DFT results

At the r2SCAN level, Mg8RhSn2 (space group Immm) shows a formation energy of -0.22 eV/atom.